First-principles data

According to GGA-PBEsol, a substitutional Pt impurity at the Si site in 4H-SiC (space group P6_3mc, hexagonal) (4H polytype, hexagonal silicon site, q = -1, 3 unpaired spins) (remark: its small supercell probably lowers the symmetry; from a small supercell, whose images affect the defect strongly) has a d(Pt–C) for the 3 closest C atoms of 2.06 Å, a k_stretch(Pt–C) for the 3 nearest C atoms of 9.3 eV/Å², a separation between platinum and its 4th closest neighboring carbon atom of 2.08 Å and a Pt–C stretching force constant for the 4th nearest C atom of 8.8 eV/Å². According to r2SCAN meta-GGA, a substitutional Pt atom in C (space group Fd-3m, cubic) (q = -1, 3 unpaired spins) has a d(Pt–C) for the 4 closest C atoms of 1.88 Å and a k_stretch(Pt–C) for the 4 nearest C atoms of 26.3 eV/Å².